First-principles data

When InSbNAs (space group P3m1, #156) (on the lattice of InGaNAs) is calculated with r2SCAN (remark: doubtful), the ⟨vF⟩ is 4.877 10⁵ m/s.
When VSe (space group P6_3/mmc, #194) (on the lattice of VP) is calculated with WC (remark: doubtful), the ⟨vF⟩ is 3.769 10⁵ m/s.
We ran WC on Cu2InSn (space group P4/mmm) (on the lattice of Ag2InSn) and found that its ⟨vF⟩ is 10.67 10⁵ m/s.
When dhcp Al (started as P63/mmc) is calculated with r2SCAN (remark: doubtful), the ⟨vF⟩ is 13.57 10⁵ m/s.
When Cd2RuLi (space group Fm-3m, #225) is calculated with PBEsol, the ⟨vF⟩ is 4.302 10⁵ m/s.
We ran WC on Sn (space group Pm-3m) (remark: doubtful) and found that its ⟨vF⟩ is 13.30 10⁵ m/s.
When B2 IrAl (space group Pm-3m) is calculated with LDA, the ⟨vF⟩ is 4.014 10⁵ m/s, the direction-averaged ωp is 4.422 eV and the mean ρ0 × λ over crystal directions is 22.89 10⁻¹⁶ Ω m².
We ran LDA on NiAs-type CrAs (remark: doubtful) and found that its ⟨vF⟩ is 3.308 10⁵ m/s.
When PtPdAsI (space group P3m1, #156) is calculated with PBEsol (remark: doubtful), the ⟨vF⟩ is 3.295 10⁵ m/s.
When B11 AgTi (space group P4/nmm, #129) (+1.5% biaxial strain in the (001) plane) is calculated with PBE (remark: doubtful), the ⟨vF⟩ is 2.799 10⁵ m/s.
We ran r2SCAN on L12 Ag3Au (space group Pm-3m) (remark: doubtful) and found that its ⟨vF⟩ is 11.04 10⁵ m/s.
We ran WC on IrAl2 (space group P4/mmm, #123) (remark: doubtful) and found that its ⟨vF⟩ is 8.379 10⁵ m/s.
When B2 CuPd (space group Pm-3m, #221) is calculated with MS2, the ⟨vF⟩ is 3.697 10⁵ m/s.
We ran r2SCAN+rVV10 on Pd3Sc (space group Pm-3m, #221) (on the lattice of LaPd3) and found that its ⟨vF⟩ is 4.088 10⁵ m/s.
When Au (space group Im-3m, #229) is calculated with PBEsol, the ⟨vF⟩ is 14.06 10⁵ m/s, the elastic modulus C11 is 166.8 GPa, the elastic modulus C12 is 177.0 GPa and the elastic modulus C44 is 72.39 GPa.
We ran rSCAN on Al3Ni (space group R-3m, #166) (+1.5% biaxial strain in the (0001) plane, other dimensions held) (remark: doubtful) and found that its ⟨vF⟩ is 6.937 10⁵ m/s.
We ran RPBE on Zn2VLa (space group P4/mmm, #123) (remark: not the ground state) and found that its ⟨vF⟩ is 2.422 10⁵ m/s, its spin polarisation of the electronic states near the Fermi level is -1.76 % and its highest spin moment of any atom is 1.639 μ_B.
When SnIn (space group P6_3/mmc, #194) is calculated with r2SCAN (remark: doubtful), the ⟨vF⟩ is 10.36 10⁵ m/s and the relative energy E_rel (reference: Cmme structure) is 3.84 meV/atom.
When B2 RhMg is calculated with PBE, the ⟨vF⟩ is 5.782 10⁵ m/s.
When full-Heusler InCo2Fe (-1.5% biaxial strain in the (001) plane) is calculated with PBE, the ⟨vF⟩ is 5.091 10⁵ m/s, the highest spin moment of any atom is 2.810 μ_B, the ΔE vs. the undeformed cell is 3.056 meV/atom and the average in-plane stress (σxx + σyy)/2 (tensile > 0) is -2.319 GPa.
We ran PBEsol on Mg2PdZn (space group P4/mmm) (-3% uniaxial strain along [110], other dimensions held) (remark: doubtful) and found that its ⟨vF⟩ is 9.380 10⁵ m/s and its ΔE vs. the undeformed cell is 8.241 meV/atom.
We ran r2SCAN+SOC on TaN (space group P63mc) (remark: doubtful) and found that its ⟨vF⟩ is 2.750 10⁵ m/s.
We ran PBEsol on L10 CuNi (space group P4/mmm, #123) and found that its ⟨vF⟩ is 2.791 10⁵ m/s.
When Sb (space group Pm-3m, #221) is calculated with WC, the ⟨vF⟩ is 15.82 10⁵ m/s.
We ran PBE on Cu3Au-type Ir3Sc (remark: doubtful) and found that its ⟨vF⟩ is 3.994 10⁵ m/s.
We ran PBE+D3(BJ) on hexagonal close-packed Zn (+2% uniaxial strain along [0001]) (remark: doubtful) and found that its ⟨vF⟩ is 14.58 10⁵ m/s and its ΔE vs. the undeformed cell is 2.867 meV/atom.
We ran WC on Janus MoSSe (space group P3m1) (on the lattice of GeSSe) and found that its ⟨vF⟩ is 2.269 10⁵ m/s.
When PbGe (space group P6_3mc, #186) is calculated with PBEsol (remark: doubtful), the ⟨vF⟩ is 4.724 10⁵ m/s.
We ran PBE on Se (space group C2/m) and found that its ⟨vF⟩ is 5.734 10⁵ m/s.
When ScNi (space group Pm-3m, #221) (-3% biaxial strain in the (001) plane) is calculated with PBEsol, the ⟨vF⟩ is 6.024 10⁵ m/s and the average in-plane stress (σxx + σyy)/2 (tensile > 0) is -6.389 GPa.
We ran PBE+D3(BJ) on TiS2 (space group P-3m1, #164) (+1% biaxial strain in the (0001) plane) and found that its ⟨vF⟩ is 3.115 10⁵ m/s, its ΔE vs. the undeformed cell is 1.575 meV/atom and its average in-plane stress (σxx + σyy)/2 (tensile > 0) is 1.657 GPa.
We ran r2SCAN on RbI3 (space group I4/mmm, #139) and found that its ⟨vF⟩ is 4.949 10⁵ m/s.